First-principles data

Crystal; Space group; Case; Theory; Remark; Result
Au₅Sn; R32; substitutional Ir impurity at the Au site (Ir_Au) (next to 10 Au and 2 Sn), 1 out of 20; GGA-PBEsol; doubtful; substitutional energy 1.08 eV
NbTe₄Zr; P3̄m1; -; r2SCAN+D3(BJ); -; density of states within about 0.4 eV of the Fermi energy 0.460 states/eV per atom
Ir4Rh; R-3m; (10-11) surface, 7.0 Å film; GGA-PBEsol; -; density of states within about 0.2 eV of the Fermi energy 1.341 states/eV per atom
BaGaAlTe4; -; (100) film, about 8 Å thick (on the ordered crystal's own axes), with Se for the outermost Te; HSE; -; EA 3.14 eV
CsLiCdO2; P-1; -; r²SCAN; doubtful; reciprocal of the direction-averaged inverse hole effective mass 2.627 m_0
BiLuO₃; R3c; -; HSE; -; "cell length a 5.993 Å; unit-cell edge length c 15.15 Å"
Ga5P2As2Sb; C2; (100) surface, 13.4 Å film; GGA-PBEsol; -; surface energy per unit area 0.99 J m-2
AgMnSe2; P-3m1; (10-10) surface, 6.5 Å film; optB88-vdW; doubtful: it includes the strain energy of another functional's geometry; surface energy per unit area 0.56 J m-2
Pt6Ni2Al; C2/m; -; EAM (force field); without LO-TO splitting; maximum zone-center phonon frequency (no LO-TO splitting) 304 1/cm
CoCuP₂Sr₂; P6̄m2; neutral P vacancy defect (Vac_P) (next to 3 Cu), simulation box of 24 atoms; HSE; doubtful: the run may have ended in a false, metastable or unconverged electronic or spin state; "density of states within about 0.4 eV of the Fermi energy 0.299 states/eV per atom; spin polarization P close to the Fermi level -42.81 %; total magnetic moment per cell 7.149 μ_B; max. atomic spin moment ms 1.856 μ_B"
Ag₄Ca₅Pd; P4/mmm; (101) surface, d_slab = 3.5 Å; GGA-PBEsol; -; density of states within about 0.2 eV of the Fermi energy 0.751 states/eV per atom
InTe₈Zr₄; R3̄m; neutral interstitial N (Nᵢ), 26 atoms per supercell, pure elements as reference; r²SCAN; -; E_form -0.14 eV
MgS₄Ta₂; Imm2; substitutional P impurity at the S site (P_S) (4-fold site), 1 out of 20; r2SCAN+SOC; doubtful: it includes the strain energy of another functional's geometry; substitutional energy 1.57 eV
As₄BiLa₅; I4/mmm; neutral Bi interstitial (Biᵢ), 30 atoms per supercell, pure elements as reference; r²SCAN; -; E_form 3.05 eV
rock-salt plutonium monoselenide; -; substitutional Hf impurity at the Pu site (Hf_Pu), 1 out of 16; vdW-DF2; doubtful: it includes the strain energy of another functional's geometry; substitutional energy 1.90 eV
CaNiAsN; P4/nmm; (100) surface, 7.3 Å film; r2SCAN+rVV10; -; density of states within about 0.2 eV of the Fermi energy 0.487 states/eV per atom